the gas-phase reaction V(vinyl)Cl3 → VCl3 + vinyl was studied in a collision-limit estimate on CCSD(T)//PBE0-D3(BJ) (remark: not checked against measurements; the program warned about an electronic state), where its upper-bound log10 k(p→∞) at 200 °C, with k in s⁻¹ equals -6.9, its upper-bound log10 k(p→∞) at 300 °C, with k in s⁻¹ equals -2.5 and its upper-bound log10 k(p→∞) at 400 °C, with k in s⁻¹ equals 0.6.